First-principles data

1. InN in F-43m, (110) slab, 3.6 Å film: revTPSS VBM depth below vacuum 5.43 eV